DFT results

[PET-MAD-S 1.6 (machine-learned potential)] In3PSb2 (space group I-4m2), +0.5% biaxial strain in the (001) plane: energy relative to the unstrained structure = 0.316 meV/atom, ⟨σ∥⟩ (tension positive) = 0.319 GPa
[DFT-PBEsol] SiTiN (space group Pmn21) (remark: doubtful): average DOS within approximately ±0.2 eV of the Fermi level = 0.696 states/eV per atom
[DFT (LDA)] FeBi2Se4, 2D sheet (remark: doubtful): average DOS within approximately ±0.2 eV of the Fermi level = 0.836 states/eV per atom
[DFT-PBE] hexagonal MoZrN2 (space group P-6m2) (remark: doubtful): cell parameter along the c axis = 5.646 Å
[DFT-PBE] orthorhombic MnVO4 (space group Pmn21), +4.5% shear strain between [100] and [001]: average DOS within approximately ±0.4 eV of the Fermi level = 0.336 states/eV per atom, spin polarisation in the vicinity of the Fermi level = 66.83 %, largest local spin magnetic moment μ_spin = 2.470 Bohr magnetons, energy relative to the unstrained structure = 3.042 meV/atom, τ = 2.445 GPa
[DFT-r2SCAN] triclinic LiBiV4O12 (space group P-1), at 5 GPa: unit-cell edge length a = 4.947 Å, b = 6.717 Å, cell parameter along the c axis = 7.029 Å, calculated density = 5.012 g/cm^3, mean nearest-neighbour distance = 1.770 Å
[PET-OMAD-S (machine-learned potential)] monoclinic Sc4Ga3PN8 (space group Pm): atomic volume = 12.3 Å³/atom
[DFT (LDA)] cubic NbMn2Al (space group Fm-3m), +1% biaxial strain in the (001) plane, other dimensions held: net spin moment = 0.49 μB per atom
[r2SCAN+rVV10] pyrochlore Sb2Mn2O7 (remark: not the ground state; doubtful: it includes the strain energy of another functional's geometry): formation energy per atom = -1.63 eV atom⁻¹
[PET-MAD-S 1.6 (machine-learned potential)] rhombohedral PbZnSe2 (space group R-3m): compression modulus = 62 GPa
[DFT-PBE] monoclinic Nb2V2WMo (space group C2/m): compression modulus = 211 GPa
[HSE06@PBE] monoclinic Sr4ICl7 (space group Pm), on the lattice of Ba4ICl7: calculated minimum direct band gap = 5.676 eV
[DFT-PBE] tetragonal zirconium(IV) silicate (space group P-4m2): formation energy per atom = -2.52 eV atom⁻¹ [measured: ZrSiO4 (phase not stated): formation enthalpy = -2033.4 kJ/mol (298 K)]
[DFT-r2SCAN] AcCl3 (space group P63/m), on the lattice of AcBr3: electron effective mass = 1.37 m0
[DFT-PBEsol] cubic PtPdSi (space group P-43m): average DOS within approximately ±0.4 eV of the Fermi level = 0.434 states/eV per atom
[DFT-PBEsol] tetragonal HfZrN2 (space group P4mm), -1% biaxial strain in the (001) plane: atomic volume = 11.4 Å³/atom